Simulation summary

Neutral V(Pt) (next to 4 Ga and 8 Pt) in GaPt6Nb (#123) (32-atom cell) was studied in MS-B86bl, where its average DOS within approximately ±0.4 eV of the Fermi level equals 0.442 states/eV per atom.

Within hybrid DFT (HSE06), neutral V(Zr) (next to 1 C and 5 N) in NbZr5CN5 (#123) (48-atom cell) is found to have an average DOS within approximately ±0.4 eV of the Fermi level of 0.236 states/eV per atom.

A neutral Ca vacancy in Ba2CaAu (P4/mmm) (32-atom cell) was studied in DFT (r2SCAN), where its average DOS within approximately ±0.4 eV of the Fermi level equals 1.011 states/eV per atom.

Within hybrid DFT (HSE06), BaIr2BP (I4mm) is found to have an average DOS within approximately ±0.4 eV of the Fermi level of 0.197 states/eV per atom.

Within DFT (PBEsol), neutral V(Ti) (site 4 of 5) in Al3NiTi12 (#123) (32-atom cell) is found to have an average DOS within approximately ±0.4 eV of the Fermi level of 1.268 states/eV per atom.

Rh3Y2Ge (#166) was studied in HISS, where its average DOS within approximately ±0.4 eV of the Fermi level equals 0.382 states/eV per atom.

Neutral Vac(Se) (next to 1 Fe, 1 Ga and 2 V) in GaFeV3Se8 (#160) (26-atom cell) was studied in DFT (PBEsol), where its average DOS within approximately ±0.4 eV of the Fermi level equals 0.453 states/eV per atom, its DOS spin polarization near EF equals -3.71 %, its M_tot per cell equals 6.548 μ_B and its maximum spin magnetic moment on a single atom equals 1.435 μ_B.

Within hybrid DFT (HSE06), Sc(Y) (site 3 of 4) in Sn8CuY4 (#25) (1 in 8) is found to have an average DOS within approximately ±0.4 eV of the Fermi level of 0.297 states/eV per atom.

Within N12, a neutral N interstitial in LaScC (Pmmn) (36-atom cell) is found to have an average DOS within approximately ±0.4 eV of the Fermi level of 0.923 states/eV per atom.

Within hybrid DFT (HSE06), a neutral Ni vacancy (5-fold site) in Ca2Ni3CuGa4 (P-4m2) (30-atom cell) is found to have an average DOS within approximately ±0.4 eV of the Fermi level of 0.418 states/eV per atom.

WTa2Se4Te2 (#156) was studied in vdW-DF-cx (remark: doubtful: the cell's symmetry or starting geometry may have kept it from a lower structure), where its average DOS within approximately ±0.4 eV of the Fermi level equals 0.593 states/eV per atom.

Within DFT (LDA), In3N2P (Cmc21) is found to have an average DOS within approximately ±0.4 eV of the Fermi level of 0.060 states/eV per atom.